First-principles data

tetragonal Cu3 Fe3 Ni2 (103) surface in P4/mmm / r²SCAN / work function: 4.6 eV
hexagonal Ge1 N1 Ti2 (10-12) surface in P63/mmc / r²SCAN / work function: 3.6 eV